DFT results

orthorhombic Y2SnSb (Cmcm, #63) by r2SCAN+rVV10 → K_0 67 GPa
Sr4Cu2Mn3O8Se2 (I4/mmm) by r2SCAN → shortest Mn–O bond length 1.92 angstrom, shortest Cu–Se bond length 2.48 angstrom, shortest Sr–O bond length 2.49 angstrom
Sr6(BP4O16)(PO4) (I-4c2) by r2SCAN shifted to the HSE06 gap → direct absorption onset at α = 1 μm⁻¹ 7.50 eV, theoretical blueshift of the absorption onset from the bandgap 0.90 eV, direct absorption onset at α = 10 μm⁻¹ 8.70 eV, α_dir(589 nm) 0.00 per μm, photovoltaic efficiency limit of a 0.5 μm film from direct optical transitions 0.0 %
Li2CrVO4 (C2/m) by r2SCAN+U → J_s 0.16 T
orthorhombic SrTeSe2 (Pmn21, #31) by r2SCAN+rVV10 → m_e* (DOS) 0.68 m0, N_c at 300 K 1.4e+19 cm⁻³, energy offset of the second conduction band from the first 0.05 eV, hole effective mass m_p* 0.61 m0, effective hole mass for density of states calculations 1.9 m0, N_v at 300 K 6.8e+19 cm⁻³
YCd3 (Fm-3m) by r2SCAN → CIELAB lightness L* 81, redness (a*) 0.00, b* 0.00, CIELAB chroma C* 0.00
monoclinic Cu2NiAlS4 (C2, #5) by r2SCAN → electron occupation of the 3d subshell per copper atom 9.6, occupied Cu 3d band centre relative to E_F -2.22 eV, electron occupation of the 3d subshell per nickel atom 8.5, occupied Ni 3d band centre relative to E_F -2.64 eV, electron occupation of the 3p subshell per aluminum atom 1.6, electron occupation of the 3p subshell per sulfur atom 4.8
WFePd4 (P4/mmm) by r2SCAN → average QTAIM atomic volume of W 14.1 Å³, average QTAIM atomic volume of Fe 10.7 Å³, average QTAIM atomic volume of Pd 15.7 Å³
monoclinic Pd4InBi (C2/m, #12) by r2SCAN (remark: metallic, and in good metals electrons carry most of the heat) → K/μ 6.10, speed of sound (longitudinal) 3.62 km s⁻¹, shear wave velocity 1.33 km s⁻¹, mean acoustic wave velocity 1.51 km s⁻¹, T_Debye 172 K, minimum lattice thermal conductivity κ_min 0.52 W/(m·K)
CaLa2P2 (P4/mbm) by r2SCAN+rVV10 → electron occupation of the 5d subshell per lanthanum atom 2.2, electron occupation of the 4f subshell per lanthanum atom 0.2, occupied La 4f band centre relative to E_F -1.96 eV, electron occupation of the 3p subshell per phosphorus atom 4.0, occupied P 3p band centre relative to E_F -2.66 eV
rhombohedral Y4P2Te (R-3m, #166) by r2SCAN+rVV10 → electron occupation of the 4d subshell per yttrium atom 2.0, electron occupation of the 3p subshell per phosphorus atom 3.9, occupied P 3p band centre relative to E_F -3.18 eV, electron occupation of the 5s subshell per tellurium atom 1.6, occupied Te 5s band centre relative to E_F -12.23 eV, electron occupation of the 5p subshell per tellurium atom 4.6
YCoF5 (C2/c) by r2SCAN+U → K_0 96 GPa
Ta4FeGa (P4/mcc) by r2SCAN → Fe spin moment magnitude (with SOC) 1.65 Bohr magnetons
tetragonal Fr2EuBr4 (I4/mmm, #139) by r2SCAN+rVV10 → electron effective mass m* 0.35 m0
tetragonal TiGa2Al (I-4m2, #119) by r2SCAN → average QTAIM atomic volume of Ti 11.3 Å³, average QTAIM atomic volume of Ga 19.1 Å³, average QTAIM atomic volume of Al 12.4 Å³
rhombohedral SrSnF6 (R-3, #148) by r2SCAN → K/μ 0.42, speed of sound (longitudinal) 2.06 km s⁻¹, shear wave velocity 1.55 km s⁻¹, mean acoustic wave velocity 1.67 km s⁻¹, T_Debye 183 K, minimum lattice thermal conductivity κ_min 0.39 W/(m·K)
orthorhombic Mn3Co2RuAs3 (Amm2, #38), 99Ru Mössbauer spectroscopy by r2SCAN → isomeric shift of ruthenium referred to Ru metal -0.54 mm/s, ruthenium nuclear quadrupole coupling e²Qq 0.09 mm/s, Ru-site V_zz 1.17 ×10²¹ V/m², quadrupole asymmetry parameter for ruthenium 0.31
orthorhombic NbO(AsO4) (Pnma, #62) by r2SCAN → shortest As–O bond length 1.66 angstrom, shortest Nb–O bond length 1.90 angstrom
triclinic RbLiFe2Cl6 (P1, #1) by r2SCAN+U+rVV10 shifted to the HSE06 gap → principal refractive index at 589 nm (28° from b) 1.72, refractive index at 589 nm at 36° to the c axis 1.73, refractive index n at 39° from [100] (λ = 589 nm) 1.75
tetragonal K2CaCdAs2 (P-4m2, #115) by r2SCAN+rVV10 → mean atomic volume 29.1 Å3/atom
Na3Sc2IrO6 (C2/m) by r2SCAN shifted to the HSE06 gap → n(0) 2.00, high-frequency relative permittivity 3.98, refractive index at 589 nm 2.04, double refraction at long wavelengths 0.172, refractive-index anisotropy at 589 nm 0.195, Abbe coefficient 30
tetragonal Mg2Ru5GaP2 (P4/mbm, #127) by r2SCAN → Drude plasma frequency 3.88 eV, rms Fermi velocity ⟨v_F²⟩^(1/2) 3.96 ×10⁵ m/s, λ × ρ_0 14.7 ×10⁻¹⁶ Ω m², minimum unscreened plasma frequency 3.11 eV, maximum plasma frequency 5.08 eV, figure of merit ρλ along the optimal transport axis 8.51 ×10⁻¹⁶ Ω m²
Ba2Mg3Pd2 (C2/m) by r2SCAN → average QTAIM atomic volume of Ba 31.5 Å³, average QTAIM atomic volume of Mg 14.2 Å³, average QTAIM atomic volume of Pd 43.0 Å³
monoclinic PdAu4Zn (C2/m, #12) by r2SCAN → shear modulus 29.8 GPa, Young modulus 84.0 GPa, negative ratio of transverse to axial strain 0.41, D_calc 16.2 g/cm^3, bulk modulus 155 GPa, universal elastic anisotropy index 1.6
monoclinic TiV2Mo6 (C2/m, #12) by r2SCAN (remark: metallic, and in good metals electrons carry most of the heat) → K/μ 2.72, speed of sound (longitudinal) 6.28 km s⁻¹, shear wave velocity 3.12 km s⁻¹, mean acoustic wave velocity 3.50 km s⁻¹, T_Debye 422 K, minimum lattice thermal conductivity κ_min 1.1 W/(m·K)
cubic PdP4F12 (I-43m, #217) by r2SCAN+rVV10 → distance to the convex hull 13 meV/atom, cohesive energy E_c 4.18 eV/atom, D_calc 2.91 g/cm^3
hexagonal KCoCl3 (P63/mmc, #194) by r2SCAN+U → K-site V_zz 0.68 ×10²¹ V/m², quadrupole asymmetry parameter for potassium 0.00, K quadrupolar coupling constant C_Q (absolute value) 0.987 MHz, highest nuclear quadrupole resonance frequency of potassium 0.494 MHz, Co-site V_zz 8.65 ×10²¹ V/m², quadrupole asymmetry parameter for cobalt 0.00
monoclinic ZnVAs2O7 (P21/c, #14) by r2SCAN+U → electron occupation of the 4p subshell per arsenic atom 1.4, centroid of the occupied As 4p PDOS (E_VBM = 0) -5.34 eV, electron occupation of the 2p subshell per oxygen atom 5.0, centroid of the occupied O 2p PDOS (E_VBM = 0) -3.82 eV
tetragonal Ni9Pd2Pt (P4/mmm, #123) by r2SCAN → D_calc 11 g/cm^3
Ca2Rh2B (C2/c) by r2SCAN → average Bader charge of Ca 1.28 e, average Bader charge of Rh -1.25 e, average Bader charge of B -0.06 e
hexagonal Ru9Al3B8 (P-62m, #189) by r2SCAN → shortest B–B bond length 1.77 angstrom, shortest Ru–B bond length 2.19 angstrom, shortest Al–B bond length 2.41 angstrom
tetragonal Ca5Ag4Ga (P4/mmm, #123) by r2SCAN → volume-normalized absorption cross section of a small nanosphere in water (400–700 nm) 41 μm²/μm³, volume-normalized absorption cross section of a small nanosphere in water (700–1350 nm) 6.0 μm²/μm³